DFT results

HISS run on CrTi3C3N (space group Cm) finished: largest atomic spin magnetic moment = 2.438 μB
HISS run on Co2AgCu (space group I4/mmm) (remark: doubtful: the cells may be in different spin or electronic states, so their differences needn't come from the stated change) finished: largest atomic spin magnetic moment = 2.291 μB
GGA-PBEsol run on two-layer pseudowollastonite (CaSiO3) (space group C2/c), Hf_Ca (site 2 of 2), 1 out of 6 (remark: doubtful: two programs disagree under PBEsol) finished: largest atomic spin magnetic moment = 0.532 μB
PBEsol+SOC run on BaSrUNiO6 (space group F-43m) finished: largest atomic spin magnetic moment = 1.433 μB, largest absolute orbital contribution to an atom's magnetic moment = 0.188 μB
r²SCAN run on SrCuCo2F8 (space group Cmmm) finished: largest atomic spin magnetic moment = 2.737 μB
N12 run on TiVMo2O10 (space group P4) finished: largest atomic spin magnetic moment = 0.849 μB
r2SCAN+rVV10 run on Cr3GaTiSe8 (space group R3m) finished: largest atomic spin magnetic moment = 2.983 μB
HSE run on SrNi2F6 (space group C2/m) finished: largest atomic spin magnetic moment = 1.788 μB, median energy of optical transitions = 17.69 eV
vdW-DF run on CoCrS2Br2 (space group P2_1/m) finished: largest atomic spin magnetic moment = 2.842 μB
HSE run on Tl3TiOF5 (space group P1), Nb_Ti, 1 out of 4 (remark: doubtful: two programs disagree under PBEsol) finished: largest atomic spin magnetic moment = 0.495 μB
HSE run on Hf2MoO6 (space group C2/m) finished: largest atomic spin magnetic moment = 1.788 μB
GGA-PBEsol run on RuCo7Ni4 (space group P3m1) finished: largest atomic spin magnetic moment = 1.695 μB
BEEF-vdW run on Y2MnSe4 (space group I4_1/amd) finished: largest atomic spin magnetic moment = 4.326 μB
r²SCAN run on HfMoZr6O16 (space group I222) (remark: doubtful: two programs disagree under PBEsol) finished: largest atomic spin magnetic moment = 1.657 μB
r²SCAN run on SrRu2O6 (space group P-31m), F substituting for O, 1 in 18 (remark: doubtful) finished: largest atomic spin magnetic moment = 1.600 μB
HSE run on BaNbRhO6 (space group P312) finished: largest atomic spin magnetic moment = 1.122 μB